BaPdF4 (space group Cmc21) by r2SCAN+rVV10 → net spin moment 0.00 Bohr magnetons per atom
K7Mg6CdH8F13 (space group P-4m2) by TASK → calculated VBM–CBM gap 0.48 eV
Y5RhAu9 (space group Cm) by r²SCAN → phonon-limited resistivity at room temperature along the most conductive direction (r2SCAN) 22.14 μΩ·cm, maximum-to-minimum directional resistivity ratio from the r²SCAN functional 1.46, electrical resistivity due to phonon scattering at 77 K, calculated with Ziman's formula and the r2SCAN functional 5.46 μΩ·cm, temperature coefficient of the phonon-limited resistivity at room temperature in r2SCAN 0.344 % per K, r2SCAN Drude scattering time τ at room temperature 16.2 fs, ħω_p (r²SCAN) 3.43 eV
Mg6ZnBe5Si6O24 (space group P1) by HSE → calculated VBM–CBM gap 6.48 eV
RhPS (space group P213) by r2SCAN+rVV10 → elastic shear modulus 118 GPa, elastic modulus (E) 290 GPa
Hf3ZrO8 (space group I-42m) by Boltzmann equation in r2SCAN → wave-like tunneling fraction of the lattice thermal conductivity at room temperature from the Boltzmann transport equation with r2SCAN 26.00 %, κ_L,max/κ_L,min at room temperature (r2SCAN, BTE) 1.14, smallest principal value of the lattice thermal conductivity tensor at room temperature from the Boltzmann transport equation with r²SCAN 2.87 W/(m·K), mean fractional phonon linewidth at room temperature from r²SCAN Boltzmann transport calculations 7.30 %, Tr(κ_L)/3 (r2SCAN, T = 300 K) 3.1 W/(m·K)
CuMn2P2N5 (space group Cmc21) by r2SCAN+U → maximum local magnetic moment 3.97 μB, net magnetization 0.00 T, E(lowest non-FM order) − E(FM) -140 meV per magnetic atom
CsFeF6 (space group R-3) by r2SCAN+U (remark: the magnetic order is undecided) → net spin moment 0.00 Bohr magnetons per atom